DFT results

| Crystal | Symmetry | System | Functional | Result |
|---|---|---|---|---|
| ordered In<sub>0.4</sub>Ga<sub>0.6</sub>As<sub>0.6</sub>Sb<sub>0.4</sub> | Imm2 | (100) surface plane, thickness t = 4.2 Å | HSE06 | electron affinity (EA) 3.53 eV |
| Ti5IrGa2 | I4/mmm | (100) surface, 11.3 Å film | PBEsol | surface energy σ 2.04 J/m^2 |
| intermetallic Rh<sub>8</sub>Ni | I4/mmm | (001) surface plane, thickness t = 3.8 Å | r2SCAN | surface energy σ 2.60 J/m^2 |
| titanium monofluoride | R-3m | 2D form, N = 2 layers | LDA | near-Fermi-level density of states (DOS, window half-width ≈ 0.2 eV) 0.339 states/eV per atom |